Computed values

PET-MAD, harmonic, on a structure that the potential relaxed and DFT didn't predicts that beryllium indium oxide (Be3In2O4) (Cmm2) has a wavenumber of the lowest-lying q = 0 optical phonon computed with an ML potential (negative for an unstable mode) of 6 cm-1, a highest Γ-point phonon frequency without LO-TO splitting (machine-learning potential) of 1030 cm-1, a lowest cell-doubling zone-boundary phonon frequency (MLIP, imaginary modes shown as negative) of -30 cm-1, a frequency of the most unstable phonon mode with a machine-learned interatomic potential (negative, or 0 if all modes are stable) of -30 cm-1 and a maximum phonon frequency (machine-learning potential) of 1034 cm-1.
PET-OMat, harmonic, on a structure that the potential relaxed and DFT didn't gives platinum silicide (Pt9Si) (Cmcm) a wavenumber of the lowest-lying q = 0 optical phonon computed with an ML potential (negative for an unstable mode) of 28 cm-1, a highest Γ-point phonon frequency without LO-TO splitting (machine-learning potential) of 365 cm-1, a lowest cell-doubling zone-boundary phonon frequency (MLIP, imaginary modes shown as negative) of 15 cm-1, a frequency of the most unstable phonon mode with a machine-learned interatomic potential (negative, or 0 if all modes are stable) of 0 cm-1, a maximum phonon frequency (machine-learning potential) of 365 cm-1 and an average phonon frequency from a machine-learning interatomic potential of 128 cm-1.
PET-OMat, harmonic, on a structure that the potential relaxed and DFT didn't predicts that neodymium palladium hydride (NdPd3H4) (P63/mmc) has a wavenumber of the lowest-lying q = 0 optical phonon computed with an ML potential (negative for an unstable mode) of 82 cm-1, a highest Γ-point phonon frequency without LO-TO splitting (machine-learning potential) of 1147 cm-1, a lowest cell-doubling zone-boundary phonon frequency (MLIP, imaginary modes shown as negative) of -24 cm-1 and a maximum phonon frequency (machine-learning potential) of 1147 cm-1.
PET-MAD, harmonic, on a structure that the potential relaxed and DFT didn't predicts that tin molybdenum oxide (SnMo2O5) (P21/c) has a wavenumber of the lowest-lying q = 0 optical phonon computed with an ML potential (negative for an unstable mode) of 48 cm-1, a highest Γ-point phonon frequency without LO-TO splitting (machine-learning potential) of 670 cm-1, a lowest cell-doubling zone-boundary phonon frequency (MLIP, imaginary modes shown as negative) of 16 cm-1, a frequency of the most unstable phonon mode with a machine-learned interatomic potential (negative, or 0 if all modes are stable) of 0 cm-1, a maximum phonon frequency (machine-learning potential) of 691 cm-1 and an average phonon frequency from a machine-learning interatomic potential of 333 cm-1.